Ti3NbRu3Co in Amm2, neutral Co vacancy, 32-atom cell, from the pure elements; r2SCAN meta-GGA; formation enthalpy 1.89 eV
Ta2Mn in I4/mmm, neutral Mn vacancy, 27-atom cell, Ta-rich; GGA-PBEsol; formation enthalpy 1.83 eV
Ca2Ga5Al3 in P-4m2, neutral Ga on the Al site (Ga_Al) (5-fold site), 30-atom cell, from the pure elements; GGA-PBEsol; formation enthalpy -0.34 eV
Ra2LaOsO6 in Fm-3m, neutral Ra monovacancy (V_Ra), 30-atom cell, from the pure elements; HSE06 hybrid DFT (remark: not the ground state; doubtful: it includes the strain energy of another functional's geometry); formation enthalpy 6.40 eV
CaCrF6 in R-3, neutral F monovacancy (V_F), 32-atom cell, from the pure elements; r2SCAN meta-GGA; formation enthalpy 3.02 eV
Ga2Al6N7P in P3m1, neutral Al on the Ga site (Al_Ga) (next to 4 N), 48-atom cell, from the pure elements; r2SCAN meta-GGA; formation enthalpy -1.90 eV
SrMg6Ga2 in P4/mmm, neutral Mg monovacancy (V_Mg) (site 3 of 3), 36-atom cell, from the pure elements; HSE06 hybrid DFT (remark: doubtful: it includes the strain energy of another functional's geometry); formation enthalpy 1.28 eV
Bi3NbO7 in C222_1, neutral Bi on the Nb site (Bi_Nb), 44-atom cell, from the pure elements; r2SCAN+D3(BJ); formation enthalpy 7.24 eV
NaCu2H2Se2O10 in C2/m, neutral O vacancy (site 1 of 4), 34-atom cell, from the pure elements; DFT-LDA (remark: doubtful: it includes the strain energy of another functional's geometry); formation enthalpy 3.14 eV
Ti3Nb2Al2 in R-3m, neutral Al on the Ti site (Al_Ti) (next to 4 Al, 6 Nb and 4 Ti), 28-atom cell, from the pure elements; HSE06 hybrid DFT (remark: doubtful: it includes the strain energy of another functional's geometry); formation enthalpy -0.53 eV
Pb2CdSnS4 in Pmm2, neutral Sn-on-Pb antisite (site 1 of 2), 32-atom cell, from the pure elements; r2SCAN+rVV10+SOC (remark: doubtful: it includes the strain energy of another functional's geometry); formation enthalpy 0.24 eV
In3Al3P5Sb in Cm, neutral Al monovacancy (V_Al) (next to 3 P and 1 Sb), 36-atom cell, from the pure elements; SevenNet-0+D3(BJ) (machine-learned potential); formation enthalpy 2.17 eV
YCrPt6 in P4/mmm, neutral Pt vacancy (next to 8 Pt and 4 Y), 32-atom cell, from the pure elements; r2SCAN meta-GGA; formation enthalpy 1.08 eV
Ti5Pt4Pd in P4/mmm, neutral Pd on the Pt site (Pd_Pt) (site 1 of 2), 40-atom cell, from the pure elements; r2SCAN meta-GGA; formation enthalpy 0.82 eV
Ni3CuAl2 in Cmmm, neutral Ni monovacancy (V_Ni) (next to 4 Al, 4 Cu and 4 Ni), 36-atom cell, from the pure elements; GGA-PBEsol; formation enthalpy 1.52 eV
La3Y2ScTe6 in C2/m, neutral Sc on the Y site (Sc_Y), 36-atom cell, from the pure elements; SevenNet-0 (machine-learned potential); formation enthalpy 0.15 eV